{"formula": "supported Rh_4 cluster on bare TaC(100)", "case": "best structure from the search, no reaction with the substrate", "xc": "r2SCAN+rVV10", "remark": "this method missed its lab check", "average adatom–adatom binding energy per atom of the cluster, isolated-adatom reference (positive = attractive) [eV]": 0.47, "E_detach (one atom to an isolated adatom) [eV]": 0.55, "E_f/atom, referenced to the bulk metal [eV]": 0.59, "binding energy per atom relative to free atoms (positive = bound) [eV]": 5.19, "fragmentation energy into adsorbed clusters of 2 and 2 atoms [eV]": 0.61}
{"formula": "Sn_3 cluster on the clean α-Al₂O₃(0001) surface", "case": "best structure from the search, no reaction with the substrate", "xc": "rev-vdW-DF2", "remark": "the same calculation in r2SCAN+rVV10 missed its lab check", "average adatom–adatom binding energy per atom of the cluster, isolated-adatom reference (positive = attractive) [eV]": 0.87, "E_detach (one atom to an isolated adatom) [eV]": 1.64}
{"formula": "6-atom Mo nucleus on low-cristobalite SiO₂(101) covered with 4.9 Si-CH₃ moieties per nm²", "case": "best structure from the search, no reaction with the substrate", "xc": "HSE06+D3(BJ)//r2SCAN+rVV10", "remark": "the same calculation in r2SCAN+rVV10 missed its lab check; rests on an intact structure that is metastable against reacting with the surface", "average adatom–adatom binding energy per atom of the cluster, isolated-adatom reference (positive = attractive) [eV]": 2.23, "binding energy per atom relative to free atoms (positive = bound) [eV]": 2.61, "fragmentation energy into adsorbed clusters of 4 and 2 atoms [eV]": 4.42}
{"formula": "In_6/h-BN monolayer", "case": "best structure from the search, no reaction with the substrate", "xc": "r2SCAN+rVV10", "remark": "this method missed its lab check", "average adatom–adatom binding energy per atom of the cluster, isolated-adatom reference (positive = attractive) [eV]": 1.40, "E_detach (one atom to an isolated adatom) [eV]": 2.23, "binding energy per atom relative to free atoms (positive = bound) [eV]": 1.72, "fragmentation energy into adsorbed clusters of 4 and 2 atoms [eV]": 2.47, "fragmentation energy into adsorbed clusters of 3 and 3 atoms [eV]": 3.04}
{"formula": "Ru4 adsorbed on single-layer 1T-SnS₂", "case": "best structure from the search, no reaction with the substrate", "xc": "DFT (PBEsol)", "remark": "the same calculation in r2SCAN+rVV10 missed its lab check; rests on an intact structure that is metastable against reacting with the surface; the flat form isn't level", "average adatom–adatom binding energy per atom of the cluster, isolated-adatom reference (positive = attractive) [eV]": 0.13, "E_f/atom, referenced to the bulk metal [eV]": 1.48, "binding energy per atom relative to free atoms (positive = bound) [eV]": 6.29}
{"formula": "supported Al_2 cluster on bare GaAs(110)", "case": "best structure from the search, no reaction with the substrate", "xc": "rev-vdW-DF2", "remark": "the same calculation in r2SCAN+rVV10 missed its lab check; the flat form isn't level", "average adatom–adatom binding energy per atom of the cluster, isolated-adatom reference (positive = attractive) [eV]": 0.28, "E_detach (one atom to an isolated adatom) [eV]": 0.55, "E_f/atom, referenced to the bulk metal [eV]": 0.91, "binding energy per atom relative to free atoms (positive = bound) [eV]": 2.44}
{"formula": "Ni 5-atom cluster supported on TiN(111) with a complete NH layer occupying the next layer of N sites", "case": "best structure from the search, no reaction with the substrate", "xc": "RPBE", "remark": "the same calculation in r2SCAN+rVV10 missed its lab check; a larger cell may hold a lower, longer shape; rests on an intact structure that is metastable against reacting with the surface; an idealized termination", "average adatom–adatom binding energy per atom of the cluster, isolated-adatom reference (positive = attractive) [eV]": 0.08, "E_detach (one atom to an isolated adatom) [eV]": -0.69, "E_f/atom, referenced to the bulk metal [eV]": 1.74, "binding energy per atom relative to free atoms (positive = bound) [eV]": 2.40, "fragmentation energy into adsorbed clusters of 3 and 2 atoms [eV]": -0.20}
{"formula": "supported Mo_6 cluster on bare RuAl(110)", "case": "best structure from the search, no reaction with the substrate", "xc": "DFT (PBEsol)", "remark": "the same calculation in r2SCAN+rVV10 missed its lab check", "average adatom–adatom binding energy per atom of the cluster, isolated-adatom reference (positive = attractive) [eV]": 0.39, "E_detach (one atom to an isolated adatom) [eV]": 0.56, "E_f/atom, referenced to the bulk metal [eV]": 1.04, "binding energy per atom relative to free atoms (positive = bound) [eV]": 6.08, "fragmentation energy into adsorbed clusters of 4 and 2 atoms [eV]": 1.42, "fragmentation energy into adsorbed clusters of 3 and 3 atoms [eV]": 1.22}
{"formula": "a 4-atom Cu cluster on monolayer WSe2", "case": "lowest form found, unreacted with the surface", "xc": "HSE06+D3(BJ)//r2SCAN+rVV10", "remark": "the same calculation in r2SCAN+rVV10 missed its lab check", "average adatom–adatom binding energy per atom of the cluster, isolated-adatom reference (positive = attractive) [eV]": 0.90, "binding energy per atom relative to free atoms (positive = bound) [eV]": 1.95, "fragmentation energy into adsorbed clusters of 2 and 2 atoms [eV]": 1.45}
{"formula": "cluster of 3 Au atoms on graphene", "case": "best structure from the search, no reaction with the substrate", "xc": "rev-vdW-DF2", "remark": "the same calculation in r2SCAN+rVV10 missed its lab check", "average adatom–adatom binding energy per atom of the cluster, isolated-adatom reference (positive = attractive) [eV]": 1.17, "E_detach (one atom to an isolated adatom) [eV]": 1.09, "E_f/atom, referenced to the bulk metal [eV]": 1.82, "binding energy per atom relative to free atoms (positive = bound) [eV]": 1.55}
{"formula": "Ag 4-atom cluster on dimerized Si(100)-(2×1) carrying a single H on every dimer atom", "case": "best structure from the search, no reaction with the substrate", "xc": "HSE06+D3(BJ)//r2SCAN+rVV10", "remark": "the same calculation in r2SCAN+rVV10 missed its lab check; rests on an intact structure that is metastable against reacting with the surface; the flat form isn't level", "average adatom–adatom binding energy per atom of the cluster, isolated-adatom reference (positive = attractive) [eV]": 0.60, "binding energy per atom relative to free atoms (positive = bound) [eV]": 1.68, "fragmentation energy into adsorbed clusters of 2 and 2 atoms [eV]": 0.80}
{"formula": "Ti5 cluster on Al(111)", "case": "best structure from the search, no reaction with the substrate", "xc": "DFT (PBEsol)", "remark": "the same calculation in r2SCAN+rVV10 missed its lab check; a larger cell may hold a lower, longer shape; rests on an intact structure that is metastable against reacting with the surface", "average adatom–adatom binding energy per atom of the cluster, isolated-adatom reference (positive = attractive) [eV]": 1.14, "E_detach (one atom to an isolated adatom) [eV]": 1.41, "E_f/atom, referenced to the bulk metal [eV]": 0.98, "binding energy per atom relative to free atoms (positive = bound) [eV]": 4.85, "fragmentation energy into adsorbed clusters of 3 and 2 atoms [eV]": 1.19}
{"formula": "a 6-atom Ru cluster on monolayer MoS2", "case": "lowest form found, unreacted with the surface", "xc": "HSE06+D3(BJ)//r2SCAN+rVV10", "remark": "the same calculation in r2SCAN+rVV10 missed its lab check; its magnetic state differs between methods", "average adatom–adatom binding energy per atom of the cluster, isolated-adatom reference (positive = attractive) [eV]": 1.00, "binding energy per atom relative to free atoms (positive = bound) [eV]": 3.70}
{"formula": "supported tungsten cluster of 5 atoms on uncovered CoSi₂(111) (Si-Co-Si trilayer-terminated)", "case": "best structure from the search, no reaction with the substrate", "xc": "RPBE", "remark": "the same calculation in r2SCAN+rVV10 missed its lab check; rests on an intact structure that is metastable against reacting with the surface", "average adatom–adatom binding energy per atom of the cluster, isolated-adatom reference (positive = attractive) [eV]": -0.57, "E_detach (one atom to an isolated adatom) [eV]": -0.86, "E_f/atom, referenced to the bulk metal [eV]": 1.36, "binding energy per atom relative to free atoms (positive = bound) [eV]": 6.30}
{"formula": "Ru6 cluster on Ta(110)", "case": "best structure from the search, no reaction with the substrate", "xc": "RPBE", "remark": "the same calculation in r2SCAN+rVV10 missed its lab check", "average adatom–adatom binding energy per atom of the cluster, isolated-adatom reference (positive = attractive) [eV]": -0.15, "E_detach (one atom to an isolated adatom) [eV]": -0.13, "E_f/atom, referenced to the bulk metal [eV]": -0.28, "binding energy per atom relative to free atoms (positive = bound) [eV]": 6.25, "fragmentation energy into adsorbed clusters of 4 and 2 atoms [eV]": -0.08, "fragmentation energy into adsorbed clusters of 3 and 3 atoms [eV]": -0.03}
{"formula": "Mo2 cluster on Cu(100)", "case": "best structure from the search, no reaction with the substrate", "xc": "r2SCAN+rVV10", "remark": "this method missed its lab check", "average adatom–adatom binding energy per atom of the cluster, isolated-adatom reference (positive = attractive) [eV]": 1.08, "E_detach (one atom to an isolated adatom) [eV]": 2.15, "E_f/atom, referenced to the bulk metal [eV]": 2.24, "binding energy per atom relative to free atoms (positive = bound) [eV]": 3.75}
{"formula": "Ru2 cluster on W(110)", "case": "best structure from the search, no reaction with the substrate", "xc": "r2SCAN+rVV10", "remark": "this method missed its lab check", "average adatom–adatom binding energy per atom of the cluster, isolated-adatom reference (positive = attractive) [eV]": -0.06, "E_detach (one atom to an isolated adatom) [eV]": -0.13, "E_f/atom, referenced to the bulk metal [eV]": 0.13, "binding energy per atom relative to free atoms (positive = bound) [eV]": 6.54}
{"formula": "supported W_6 cluster on bare AlN(101̄0)", "case": "best structure from the search, no reaction with the substrate", "xc": "DFT (PBEsol)", "remark": "the same calculation in r2SCAN+rVV10 missed its lab check; a larger cell may hold a lower, longer shape; the flat form isn't level", "average adatom–adatom binding energy per atom of the cluster, isolated-adatom reference (positive = attractive) [eV]": 2.66, "E_detach (one atom to an isolated adatom) [eV]": 3.49, "E_f/atom, referenced to the bulk metal [eV]": 2.53, "binding energy per atom relative to free atoms (positive = bound) [eV]": 6.62, "fragmentation energy into adsorbed clusters of 4 and 2 atoms [eV]": 4.02, "fragmentation energy into adsorbed clusters of 3 and 3 atoms [eV]": 3.75}
{"formula": "supported Cu_2 cluster on bare MgO(100)", "case": "best structure from the search, no reaction with the substrate", "xc": "rev-vdW-DF2", "remark": "the same calculation in r2SCAN+rVV10 missed its lab check", "average adatom–adatom binding energy per atom of the cluster, isolated-adatom reference (positive = attractive) [eV]": 0.80, "E_detach (one atom to an isolated adatom) [eV]": 1.60, "E_f/atom, referenced to the bulk metal [eV]": 1.75, "binding energy per atom relative to free atoms (positive = bound) [eV]": 1.84}
{"formula": "In3 cluster on Mo(110)", "case": "best structure from the search, no reaction with the substrate", "xc": "r2SCAN+rVV10", "remark": "this method missed its lab check", "average adatom–adatom binding energy per atom of the cluster, isolated-adatom reference (positive = attractive) [eV]": 0.17, "E_detach (one atom to an isolated adatom) [eV]": 0.26, "binding energy per atom relative to free atoms (positive = bound) [eV]": 3.51}
{"formula": "adsorbed tungsten cluster of 4 atoms on single-layer MoSe₂", "case": "best structure from the search, no reaction with the substrate", "xc": "HSE06+D3(BJ)//r2SCAN+rVV10", "remark": "the same calculation in r2SCAN+rVV10 missed its lab check; rests on an intact structure that is metastable against reacting with the surface; the program warned about an electronic state", "average adatom–adatom binding energy per atom of the cluster, isolated-adatom reference (positive = attractive) [eV]": 2.54, "binding energy per atom relative to free atoms (positive = bound) [eV]": 4.32, "fragmentation energy into adsorbed clusters of 2 and 2 atoms [eV]": 5.62}
{"formula": "Au 3-mer on clean Ge(100) reconstructed p(2×2) with buckled dimers", "case": "best structure from the search, no reaction with the substrate", "xc": "DFT (PBEsol)", "remark": "the same calculation in r2SCAN+rVV10 missed its lab check; may include a change of the surface itself; rests on an intact structure that is metastable against reacting with the surface", "average adatom–adatom binding energy per atom of the cluster, isolated-adatom reference (positive = attractive) [eV]": 0.26, "E_detach (one atom to an isolated adatom) [eV]": 0.58, "E_f/atom, referenced to the bulk metal [eV]": 0.50, "binding energy per atom relative to free atoms (positive = bound) [eV]": 3.23}
{"formula": "Ti_3 adsorbed on the (2×2) O(hcp)/Ru(0001) surface at 0.25 ML O coverage", "case": "energetically lowest form found, including reactive binding to the surface", "xc": "RPBE", "remark": "the same calculation in r2SCAN+rVV10 missed its lab check; it reacts with the surface, and a lower structure may well be missing", "average adatom–adatom binding energy per atom of the cluster, isolated-adatom reference (positive = attractive) [eV]": 1.06, "E_f/atom, referenced to the bulk metal [eV]": -2.58, "binding energy per atom relative to free atoms (positive = bound) [eV]": 7.39}
{"formula": "a 6-atom Bi cluster on bare tetragonal W2N(001), of the β-Mo2N type", "case": "lowest form found, unreacted with the surface", "xc": "RPBE", "remark": "the same calculation in r2SCAN+rVV10 missed its lab check; a larger cell may hold a lower, longer shape; the surface is metastable, as it has a lower form", "average adatom–adatom binding energy per atom of the cluster, isolated-adatom reference (positive = attractive) [eV]": -0.47, "E_detach (one atom to an isolated adatom) [eV]": -0.35, "binding energy per atom relative to free atoms (positive = bound) [eV]": 3.30, "fragmentation energy into adsorbed clusters of 3 and 3 atoms [eV]": 0.47}
{"formula": "a 6-atom Mo cluster on bare θ-TaN(0001), ending in Ta", "case": "lowest form found, unreacted with the surface", "xc": "RPBE", "remark": "the same calculation in r2SCAN+rVV10 missed its lab check; a larger cell may hold a lower, longer shape", "average adatom–adatom binding energy per atom of the cluster, isolated-adatom reference (positive = attractive) [eV]": 0.37, "E_detach (one atom to an isolated adatom) [eV]": 0.49, "E_f/atom, referenced to the bulk metal [eV]": 0.52, "binding energy per atom relative to free atoms (positive = bound) [eV]": 5.14, "fragmentation energy into adsorbed clusters of 4 and 2 atoms [eV]": -0.08, "fragmentation energy into adsorbed clusters of 3 and 3 atoms [eV]": 0.38}
{"formula": "3-atom copper cluster supported on bare β-Mo₂N(001)", "case": "best structure from the search, no reaction with the substrate", "xc": "r2SCAN+rVV10", "remark": "this method missed its lab check; a much lower form may have been missed; the slab's magnetism may be an artefact; a cluster changed between flat and heaped in this method", "average adatom–adatom binding energy per atom of the cluster, isolated-adatom reference (positive = attractive) [eV]": 0.06, "E_detach (one atom to an isolated adatom) [eV]": 0.56, "E_f/atom, referenced to the bulk metal [eV]": 0.54, "binding energy per atom relative to free atoms (positive = bound) [eV]": 3.60}
{"formula": "2-atom Sn cluster on bare NiSi(010), in the setting Pnma, whose b is the shortest axis", "case": "energetically lowest form found, including reactive binding to the surface", "xc": "r2SCAN+rVV10", "remark": "this method missed its lab check; may include a change of the surface itself; it reacts with the surface, and a lower structure may well be missing; the thin slab distorts; the surface is metastable, as it has a lower form", "average adatom–adatom binding energy per atom of the cluster, isolated-adatom reference (positive = attractive) [eV]": -0.09, "binding energy per atom relative to free atoms (positive = bound) [eV]": 4.30}
{"formula": "supported Ag_4 cluster on bare InP(110)", "case": "best structure from the search, no reaction with the substrate", "xc": "HSE06+D3(BJ)//r2SCAN+rVV10", "remark": "the same calculation in r2SCAN+rVV10 missed its lab check; an atom lies within the surface", "average adatom–adatom binding energy per atom of the cluster, isolated-adatom reference (positive = attractive) [eV]": 0.59, "binding energy per atom relative to free atoms (positive = bound) [eV]": 2.37, "fragmentation energy into adsorbed clusters of 2 and 2 atoms [eV]": 0.07}
{"formula": "supported Cu_2 cluster on bare GaN(101̄0)", "case": "best structure from the search, no reaction with the substrate", "xc": "DFT (PBEsol)", "remark": "the same calculation in r2SCAN+rVV10 missed its lab check; the flat form isn't level", "average adatom–adatom binding energy per atom of the cluster, isolated-adatom reference (positive = attractive) [eV]": 0.43, "E_detach (one atom to an isolated adatom) [eV]": 0.86, "E_f/atom, referenced to the bulk metal [eV]": 1.26, "binding energy per atom relative to free atoms (positive = bound) [eV]": 2.82}
{"formula": "a 4-atom Co cluster on Rh(111)", "case": "lowest form found, unreacted with the surface", "xc": "RPBE", "remark": "the same calculation in r2SCAN+rVV10 missed its lab check", "average adatom–adatom binding energy per atom of the cluster, isolated-adatom reference (positive = attractive) [eV]": 0.44, "E_detach (one atom to an isolated adatom) [eV]": 0.52, "E_f/atom, referenced to the bulk metal [eV]": 0.72, "binding energy per atom relative to free atoms (positive = bound) [eV]": 3.63, "fragmentation energy into adsorbed clusters of 2 and 2 atoms [eV]": 1.06}
{"formula": "2-atom Cu cluster on β-Si₃N₄(101̄0) with 4.5 NH₂ and 4.5 NH per nm²", "case": "best structure from the search, no reaction with the substrate", "xc": "r2SCAN+rVV10", "remark": "this method missed its lab check; may include a change of the surface itself", "average adatom–adatom binding energy per atom of the cluster, isolated-adatom reference (positive = attractive) [eV]": 0.97, "E_detach (one atom to an isolated adatom) [eV]": 1.95, "E_f/atom, referenced to the bulk metal [eV]": 1.89, "binding energy per atom relative to free atoms (positive = bound) [eV]": 2.24}
{"formula": "Pt5 cluster on Pt(111)", "case": "best structure from the search, no reaction with the substrate", "xc": "RPBE", "remark": "the same calculation in r2SCAN+rVV10 missed its lab check", "average adatom–adatom binding energy per atom of the cluster, isolated-adatom reference (positive = attractive) [eV]": 0.34, "E_detach (one atom to an isolated adatom) [eV]": 0.61, "E_f/atom, referenced to the bulk metal [eV]": 0.61, "binding energy per atom relative to free atoms (positive = bound) [eV]": 4.22, "fragmentation energy into adsorbed clusters of 3 and 2 atoms [eV]": 0.63}